DFT results

When Ta on Hf's site next to Zr on Hf's site in monoclinic HfO2 [P21/c] (charge 0, spin 1/2, about C1 symmetry, nucleus: Zr with 7 O at 2.04 to 2.28 Å, part of the defect, 3.4 Å from the atom with the most spin) is calculated with DFT-HSE06 (remark: hardly checked against measurements for such a metal; the isotropic part is numerically unsure by about 3 MHz; the isotropic part lacks core polarization), the ⁹¹Zr isotropic hyperfine coupling constant is 3.59 MHz. When the (La_Zr + La_Zr) complex in m-zirconium dioxide (charge -1, spin 1/2, about C1 symmetry, nucleus: Zr with 7 O at 2.07 to 2.20 Å, 2.18 Å from the atom with the most spin) is calculated with r2SCAN on HSE06 geometries (remark: this charge is never the stable one; the isotropic part is numerically unsure by about 3 MHz; the isotropic part lacks core polarization; in a test radical the isotropic part was over 25% off the all-electron value), the ⁹¹Zr isotropic hyperfine coupling constant is 10.9 MHz. When C on Al's site next to Zr on Al's site in α-Al2O3 [R-3c] (charge +1, spin 1/2, about C3 symmetry, nucleus: Zr with 6 O at 2.00 to 2.10 Å, part of the defect, 3.07 Å from the atom with the most spin) is calculated with DD-PBE0 on HSE06 geometries (remark: this charge is never the stable one; the isotropic part is numerically unsure by about 3 MHz; the isotropic part lacks core polarization), the ⁹¹Zr isotropic hyperfine coupling constant is 4.42 MHz. When a Zr_Ga center in zinc-blende gallium(III) phosphide [#216] (charge -1, spin 1, about Td symmetry, nucleus: Zr with 4 P at 2.51 to 2.52 Å, part of the defect and with the most spin) is calculated with r2SCAN on HSE06 geometries (remark: hardly checked against measurements for such a metal; much of the isotropic part may be the PAW potential's error; the isotropic part is numerically unsure by about 3 MHz; the orbital term is left out, and may be large; the isotropic part lacks core polarization; in a test radical the isotropic part was over 25% off the all-electron value), the ⁹¹Zr isotropic hyperfine coupling constant is 12.0 MHz.